L10 PtV
functional: mTASK
density of states within about 0.2 eV of the Fermi level: 0.522 states/eV per atom
mean Fermi velocity: 5.680 10⁵ m/s

Zn3Ag4 (I4/mmm)
functional: r2SCAN
density of states within about 0.2 eV of the Fermi level: 0.236 states/eV per atom

HgPd2MgSr (I-4m2)
functional: LDA
density of states within about 0.2 eV of the Fermi level: 0.373 states/eV per atom

Sc4Sb2GeP (P-3m1)
functional: LDA
density of states within about 0.2 eV of the Fermi level: 0.365 states/eV per atom

MgZnPt6 (Fm-3m), -2.4% biaxial strain in the (111) plane, other dimensions held
functional: rVV10
density of states within about 0.2 eV of the Fermi level: 0.897 states/eV per atom
energy relative to the unstrained cell: 27.05 meV/atom
mean in-plane stress, positive in tension: -12.41 GPa

Sc4SSe5 (C2/m), uniaxial strain ε = +2.4% along [100]
functional: PBEsol
density of states within about 0.2 eV of the Fermi level: 0.162 states/eV per atom
energy relative to the unstrained cell: 3.739 meV/atom
uniaxial stress, positive in tension: 2.254 GPa

AlFe4Hf3 (R-3m)
functional: v2-sregTM
density of states within about 0.2 eV of the Fermi level: 0.674 states/eV per atom

Zn2Ni4CoFeC2 (I4/mmm)
functional: HSE06
density of states within about 0.2 eV of the Fermi level: 0.243 states/eV per atom
shear modulus (Hill average): 103.8 GPa
Young's modulus (Hill average): 269.9 GPa
elastic constant C11: 314.9 GPa
elastic constant C12: 211.2 GPa
elastic constant C13: 118.3 GPa

ZrSe3 (Cmcm), (010) biaxial strain, ε = -2%
functional: GFN1-xTB (tight binding)
remark: doubtful: it relaxed to a cell whose proportions differ from the given one's by over 8%
density of states within about 0.2 eV of the Fermi level: 0.538 states/eV per atom
energy relative to the unstrained cell: 2.338 meV/atom
mean in-plane stress, positive in tension: -2.321 GPa

HgS (Pm-3m), on the lattice of PbS
functional: r2SCAN
density of states within about 0.2 eV of the Fermi level: 1.211 states/eV per atom
mean Fermi velocity: 3.490 10⁵ m/s

CoFe2 (Cmcm)
functional: LDA
density of states within about 0.2 eV of the Fermi level: 0.960 states/eV per atom
spin polarisation near the Fermi level: -16.13 %
largest spin moment on one atom: 2.425 μB
magnetocrystalline anisotropy (positive for an easy axis): 0.019 meV/atom
magnetocrystalline anisotropy per volume (positive for an easy axis): 0.283 MJ/m³
orbital moment of the most magnetic element: 0.047 μB

Al2NiCo (P21/m), constrained to the CoNiSi2 lattice
functional: LDA
density of states within about 0.2 eV of the Fermi level: 0.684 states/eV per atom

V7Ir (I4/mmm)
functional: r2SCAN
density of states within about 0.2 eV of the Fermi level: 0.893 states/eV per atom
shear modulus (Hill average): 72.88 GPa
Young's modulus (Hill average): 197.3 GPa
elastic constant C11: 313.2 GPa
elastic constant C12: 199.7 GPa
elastic constant C13: 160.7 GPa

Al2Mn3PdZr2 (P3m1), (10-10) in-plane biaxial strain of +1.6%, no out-of-plane cell relaxation
functional: PBEsol
density of states within about 0.2 eV of the Fermi level: 1.041 states/eV per atom
spin polarisation near the Fermi level: -29.75 %
largest spin moment on one atom: 3.124 μB
energy relative to the unstrained cell: 5.812 meV/atom
mean in-plane stress, positive in tension: 3.634 GPa

Zn3Pt2Ce (P6/mmm)
functional: MS1
density of states within about 0.2 eV of the Fermi level: 1.013 states/eV per atom
spin polarisation near the Fermi level: 59.24 %
largest spin moment on one atom: 0.718 μB

Ba2Zn2GeSn (P-6m2), +3% uniaxial strain along [0001]
functional: LAK
density of states within about 0.2 eV of the Fermi level: 0.249 states/eV per atom

Ni2Pd3Fe (Cmmm)
functional: PBEsol
density of states within about 0.2 eV of the Fermi level: 0.935 states/eV per atom
spin polarisation near the Fermi level: -64.69 %
shear modulus (Hill average): 88.16 GPa
Young's modulus (Hill average): 231.5 GPa
largest spin moment on one atom: 3.166 μB
Poisson's ratio (Hill average): 0.313

Zn5Zr4Hf (P4/mmm)
functional: r2SCAN+SOC
density of states within about 0.2 eV of the Fermi level: 0.249 states/eV per atom

SrAg2Pt (Cmcm), on the lattice of SrMg2Pt
functional: HSE06
density of states within about 0.2 eV of the Fermi level: 0.307 states/eV per atom

NiRh8 (I4/mmm), at a pressure of 4 GPa
functional: r2SCAN
density of states within about 0.2 eV of the Fermi level: 1.481 states/eV per atom

CuPd2Ge (Fm-3m), constrained to the Pd2CuSn lattice
functional: r2SCAN
density of states within about 0.2 eV of the Fermi level: 0.506 states/eV per atom
mean Fermi velocity: 6.752 10⁵ m/s

InAu4 (Imma)
functional: TASK
density of states within about 0.2 eV of the Fermi level: 0.284 states/eV per atom

Cd3Mg2SeTe4 (I4mm)
functional: LDA
density of states within about 0.2 eV of the Fermi level: 0.310 states/eV per atom

CoNb4 (Ibam), constrained to the Zr4Co lattice
functional: HLE17
density of states within about 0.2 eV of the Fermi level: 1.730 states/eV per atom